r2SCAN meta-GGA run on V4C3 [Cmmm] finished: formation energy = -0.58 eV/atom
r2SCAN meta-GGA run on Ti0.25Fe0.75B [Pnma], random alloy finished: formation energy = -0.37 eV/atom
DD-RSH-CAM run on orthorhombic BeN2Si [#33], H_{i} defect finished: transition level above valence band (+1/-1) = 4.59 eV, transition level below conduction band (+1/-1) = 2.92 eV
r2SCAN+rVV10 run on triclinic Al2P4S13 [#2] finished: calculated band gap = 2.66 eV
r2SCAN meta-GGA run on cubic GdMg3 intermetallic [#225], (110) surface, top layer GdMg3, then GdMg3 finished: moment within spheres of topmost atoms (Gd) = 7.60 μB
r2SCAN with HSE06 band edges run on orthorhombic mercury zinc sulfide HgZn2S3 [#43] finished: p type limit above valence band = -0.07 eV, n type limit below conduction band = 0.08 eV
r2SCAN+rVV10 run on orthorhombic cobalt tantalum sulfide CoTaS4 [#31] finished: energy above hull = 0.0 meV/atom, cohesive energy = 5.14 eV/atom, density = 5.54 g/cm³, formation energy with spin-orbit coupling = -0.861 eV/atom
r2SCAN meta-GGA run on hexagonal barium niobium sulfide BaNbS3 (10-11) [#194], top layer half a plane of S, then Nb finished: work function = 4.78 eV